First-principles data

r2SCAN, of the electrons alone run on Li₂GeS₃ (lithium metathiogermanate) (space group Cmc2₁) finished: refractive index = 2.090, optical birefringence = 0.114
r2SCAN, of the electrons alone, at long wavelengths run on potassium magnesium chloride K₂MgCl₄ (space group P2₁) finished: refractive index = 1.505, optical birefringence = 0.006
r2SCAN, of the electrons alone, at long wavelengths run on LaSbO₂Se (space group I4mm) finished: refractive index = 2.826, optical birefringence = 0.201
r2SCAN, of the electrons alone, at long wavelengths run on lutetium aluminum fluoride LuAlF₆ (space group Pn3̄) finished: refractive index = 1.396, optical birefringence = 0.000
r2SCAN, of the electrons alone, at long wavelengths run on cesium rubidium lutetium fluoride CsRb₂LuF₆ (space group P2₁) finished: refractive index = 1.442, optical birefringence = 0.005
r2SCAN, of the electrons alone, at long wavelengths run on PbBeGeO₄ (space group Cm) finished: refractive index = 1.938, optical birefringence = 0.064
r2SCAN, of the electrons alone, at long wavelengths run on Cs₂W₂O₇ (cesium ditungstate) (space group C2/c) finished: refractive index = 1.613, optical birefringence = 0.020
r2SCAN, of the electrons alone, at long wavelengths run on Mg2B24C (space group P-4n2) finished: refractive index = 2.796, optical birefringence = 0.037
r2SCAN, of the electrons alone run on chalcopyrite copper aluminum disulfide (space group I4̄2d) finished: refractive index = 2.449, optical birefringence = 0.021; vs expt.: refractive index 2.4 (chalcopyrite)
r2SCAN, of the electrons alone, at long wavelengths run on Rb₃TeO₄F (space group P4̄3m) finished: refractive index = 1.523, optical birefringence = 0.000
r2SCAN, of the electrons alone, at long wavelengths run on lithium bismuth selenide LiBiSe₂ (space group Fd3̄m) finished: refractive index = 3.236, optical birefringence = 0.000
r2SCAN, of the electrons alone, at long wavelengths run on CsNa₂BN₂ (space group I4/mmm) finished: refractive index = 1.861, optical birefringence = 0.075
r2SCAN, of the electrons alone, at long wavelengths run on LiLaTa2O7 (space group I-4m2) finished: refractive index = 2.013, optical birefringence = 0.136
r2SCAN, of the electrons alone, at long wavelengths run on KCaIrH6 (space group F-43m) finished: refractive index = 1.867, optical birefringence = 0.000
r2SCAN, of the electrons alone, at long wavelengths run on KNa(IO3)2 (space group Pc) finished: refractive index = 1.792, optical birefringence = 0.110
r2SCAN, of the electrons alone, at long wavelengths run on Na2UO4 (space group Cmmm) finished: refractive index = 1.755, optical birefringence = 0.545
r2SCAN, of the electrons alone, at long wavelengths run on Cs2SrHfO4 (space group Pc) finished: refractive index = 1.703, optical birefringence = 0.008
r2SCAN, of the electrons alone, at long wavelengths run on wurtzite-stannite copper cadmium germanium sulfide (space group Pmn2₁) finished: refractive index = 2.795, optical birefringence = 0.127
r2SCAN, of the electrons alone, at long wavelengths run on Ca2ScVO6 (space group R3) finished: refractive index = 2.321, optical birefringence = 0.044
r2SCAN, of the electrons alone, at long wavelengths run on actinium zirconium oxide Ac₂Zr₃O₉ (space group Pmma) finished: refractive index = 2.084, optical birefringence = 0.021
r2SCAN, of the electrons alone, at long wavelengths run on La₃Sb₅O₁₂ (space group I4̄3m) finished: refractive index = 2.115, optical birefringence = 0.000
r2SCAN, of the electrons alone, at long wavelengths run on cubic Sc2O3 (space group Ia-3) finished: refractive index = 2.064, optical birefringence = 0.000; vs expt.: refractive index 1.88 (at 550 nm)
r2SCAN, of the electrons alone, at long wavelengths run on Cs2OsWO8 (space group I-42m) finished: refractive index = 1.747, optical birefringence = 0.065
r2SCAN, of the electrons alone, at long wavelengths run on NbMoO₅(OH) (space group Pc) finished: refractive index = 2.216, optical birefringence = 0.163